## Hf2CoNi6, (001) film, about 12 Å thick (on the ordered crystal's own axes), with Pd for the outermost Ni
TM results
magnetic moment: 0.16 μ_B/atom

## KNaPuCl6 [Cm]
DFT-r2SCAN results
remark: doubtful: the cell isn't fully relaxed
formation energy: -2.15 eV/atom

## Ti10Sn7 [P-31m], (10-10) surface, d_slab = 14.1 Å
PET-OMAD-S (machine-learned potential) results
surface energy per unit area: 1.57 J/m^2

## Sc3Ga [Pm-3m], (311) surface, d_slab = 7.8 Å
PET-OMat-S (machine-learned potential) results
surface energy per unit area: 1.19 J/m^2

## Ba2ZnSi3 [Fmmm], Cu_{Zn} center, 1-in-4 replacement
DFT-HSE06 results
D(E) averaged from about 0.4 eV below to about 0.4 eV above EF: 0.337 states/eV per atom

## SrCo2GeP [I4mm], (100) surface, d_slab = 5.7 Å
DFT-r2SCAN results
workfunction: 3.63 eV

## V5Au [Cmmm], (100) surface, 6.5 Å film
MACE-MPA-0 (machine-learned potential) results
surface energy per unit area: 2.14 J/m^2

## Ti2Pt2In [P4/mbm], (100) surface, d_slab = 11.0 Å
vdW-DF-C09 results
workfunction: 3.94 eV

## AgInTeSe [P21]
DFT-r2SCAN results
mean atomic volume: 31.1 Å3/atom

## LaCo2SiN [Cmcm]
DFT (LDA) results
remark: doubtful: it includes the strain energy of another functional's geometry
formation energy: -0.90 eV/atom

## CaMg5Ga2 [Immm], (010) surface, d_slab = 12.6 Å
DFT-r2SCAN results
workfunction: 3.23 eV

## In2Al5As6Sb [R3m]
DFT-HSE06 results
formation energy: -0.46 eV/atom

## CaInF6 [Fm-3m]
DFT-r2SCAN results
D(E) averaged from about 0.2 eV below to about 0.2 eV above EF: 1.757 states/eV per atom

## BaBiS2F [P4/nmm], (100) surface, 10.5 Å film
DFT-HSE06 results
CBM depth below vacuum: 4.44 eV

## CaLa2ZrO6 [R-3]
MACE-MPA-0 (machine-learned potential) results
remark: without LO-TO splitting
ω_max(Γ): 630 1/cm

## Zr6TiC7 [C2/m], Hf_{Zr} center (site 1 of 3), 1-in-18 replacement
r2SCAN+SOC results
remark: doubtful: it includes the strain energy of another functional's geometry
substitutional energy: -0.14 eV

## BaMgZnGa2 [I-4m2]
DFT-r2SCAN results
D(E) averaged from about 0.2 eV below to about 0.2 eV above EF: 0.410 states/eV per atom

## Hf7ZrN8 [P-1], neutral V_{N} center (site 1 of 4), 32-atom supercell, elemental reference states
PET-OMAD-S (machine-learned potential) results
E_f: 3.20 eV

## Zn2WMoN4 [P-6m2], (11-20) surface, d_slab = 4.3 Å
TM results
theoretical bandgap: 0.00 eV

## TaNi4Ga [C2/m], (010) surface, d_slab = 11.7 Å
DFT-HSE06 results
remark: doubtful: it includes the strain energy of another functional's geometry
surface energy per unit area: 2.35 J/m^2

## Sr2MgAu3Al4 [C222], Tl_{Al} center (site 1 of 3), 1-in-12 replacement
DFT-PBEsol results
substitutional energy: 0.93 eV

## Sb2AsS2 [C2/m], Ga substituting for As, 10% Ga
SCAN results
theoretical largest Eg near the Fermi energy: 0.445 eV
theoretical energy separation between the highest filled and lowest empty states: 0.445 eV

## Sr2Ti3O8 [C2/m], In_{Ti} center (site 2 of 2), 1-in-6 replacement
DFT-PBEsol results
net spin magnetic moment per cell: 0.994 Bohr magnetons
highest spin magnetic moment among all atomic sites: 0.134 Bohr magnetons

## ZrFeCo4 [F-43m], neutral Fe_{Co} center, 24-atom supercell, elemental reference states
DFT-HSE06 results
remark: doubtful: it includes the strain energy of another functional's geometry
E_f: -0.61 eV

## xieite (iron(II) chromite), neutral V_{O} center (next to 3 Cr and 2 Fe), 42-atom host supercell
DFT-r2SCAN results
D(E) averaged from about 0.4 eV below to about 0.4 eV above EF: 0.213 states/eV per atom
spin polarization near EF: 4.78 %
net spin magnetic moment per cell: 0.336 Bohr magnetons
highest spin magnetic moment among all atomic sites: 3.630 Bohr magnetons

## Y2CN2O2 [P-3m1], (11-20) surface, d_slab = 5.5 Å
optB86b-vdW results
ionization potential (IP): 4.59 eV

## chromium gallium carbide MAX phase, Hg_{Ga} center, 1-in-8 replacement
DFT-HSE06 results
remark: doubtful: the cell isn't fully relaxed
D(E) averaged from about 0.4 eV below to about 0.4 eV above EF: 0.284 states/eV per atom
spin polarization near EF: 5.18 %
net spin magnetic moment per cell: 44.45 Bohr magnetons
highest spin magnetic moment among all atomic sites: 2.767 Bohr magnetons

## La2RhSi3 [P6/mmm], Ga substituting for Si, 1 in 12
DFT-r2SCAN results
substitutional energy: 0.43 eV

## InSb [P42/mnm], (100) surface, 11.9 Å film
DFT (LDA) results
CBM depth below vacuum: 4.48 eV
measured: InSb (zincblende, F-43m): electron affinity = 4.59 eV (298 K)

## InAl2P2Sb [Cm], N_{P} center (next to 3 Al and 1 In), 1-in-12 replacement
DFT-r2SCAN results
substitutional energy: 0.65 eV

## UBiTe [P4/nmm], (100) surface, d_slab = 10.9 Å
DFT (LDA) results
D(E) averaged from about 0.2 eV below to about 0.2 eV above EF: 3.123 states/eV per atom
spin polarization near EF: 94.48 %
highest spin magnetic moment among all atomic sites: 2.390 Bohr magnetons

## CoNi2Pt2Pd [I-4m2]
DFT-PBEsol results
formation energy: -0.04 eV/atom